According to SG4, substitutional indium on the gallium site in LaPdGa (P31m) (1 in every 9 substituted) has a density of states within about 0.4 eV of the Fermi level of 0.636 states/eV per atom.
At the HSE06 level, Sc₂Sn₃Bi (I4₁/amd) shows a density of states within about 0.4 eV of the Fermi level of 0.386 states/eV per atom.